Relaxed structures from a DFT study of the reaction SiH3(g) + Cl* → SiH3Cl(g) (abstraction by a radical) at a surface Ge atom on Cl-covered Ge(110)

They can include metastable forms and reference structures, such as a clean host or a free molecule. Learned potentials proposed many of the starting structures, and made any amorphous part.

A slab (Cl12Ge60H15Si, net moment 1 μB), relaxed in r2SCAN+rVV10 with the first 24 atoms held:
88
Lattice="12.0007 0 0 0 11.3144 0 0 0 27.5" pbc="T T F"
H 0 0.889 6
H 4 0.889 6
H 8.001 0.889 6
H 2 3.354 6
H 6 3.354 6
H 10.001 3.354 6
H 0 6.546 6
H 4 6.546 6
H 8.001 6.546 6
H 2 9.011 6
H 6 9.011 6
H 10.001 9.011 6
Ge 0 0 7.257
Ge 4 0 7.257
Ge 8.001 0 7.257
Ge 2 4.243 7.257
Ge 6 4.243 7.257
Ge 10.001 4.243 7.257
Ge 0 5.657 7.257
Ge 4 5.657 7.257
Ge 8.001 5.657 7.257
Ge 2 9.9 7.257
Ge 6 9.9 7.257
Ge 10.001 9.9 7.257
Ge 1.994 2.815 9.221
Ge 6.007 2.817 9.225
Ge 10.001 2.819 9.219
Ge 4.001 7.078 9.225
Ge 1.996 8.479 9.216
Ge 6.006 8.479 9.216
Ge 10.001 8.489 9.235
Ge 4.001 1.413 9.254
Ge 8.005 1.409 9.252
Ge 11.997 1.408 9.253
Ge 8.006 7.064 9.26
Ge 11.996 7.064 9.26
Ge 1.996 4.233 11.198
Ge 6.005 4.232 11.207
Ge 10.001 4.217 11.206
Ge 4.001 5.626 11.186
Ge 1.996 9.912 11.179
Ge 6.006 9.911 11.18
Ge 10.001 9.918 11.217
Ge 0.008 0.011 11.276
Ge 4.002 0.003 11.268
Ge 7.994 0.013 11.275
Ge 8.009 5.64 11.27
Ge 11.993 5.64 11.269
Ge 2.012 8.433 13.093
Ge 5.991 8.431 13.093
Ge 10.001 2.766 13.165
Ge 2.026 2.851 13.201
Ge 5.978 2.853 13.215
Ge 4.001 7.037 13.171
Ge 10.001 8.468 13.17
Ge 0.037 1.424 13.31
Ge 4.002 1.432 13.291
Ge 7.965 1.423 13.311
Ge 8.008 7.072 13.279
Ge 11.995 7.076 13.277
Ge 10.001 4.222 15.078
Ge 2.087 4.362 15.116
Ge 5.914 4.358 15.141
Ge 2.032 9.825 15.054
Ge 5.969 9.823 15.054
Ge 10.003 9.909 15.114
Ge 0.001 5.566 15.238
Ge 8.001 5.564 15.243
Ge 0.041 11.192 15.249
Ge 4.001 11.205 15.22
Ge 7.961 11.189 15.248
Ge 4.001 5.845 15.29
Cl 2.158 8.483 16.744
Cl 5.85 8.482 16.748
Cl 10.009 2.958 16.815
Cl 2.08 3.076 16.846
Cl 5.912 3.105 16.888
Cl 10.012 8.723 16.9
Cl 4.004 0.432 17.306
Cl 0.114 0.453 17.324
Cl 7.887 0.463 17.318
Cl 8.064 6.132 17.323
Cl 11.962 6.12 17.326
Cl 3.983 5.958 18.606
H 3.829 3.225 19.565
H 1.757 4.503 19.75
Si 3.225 4.53 19.899
H 3.608 4.951 21.264
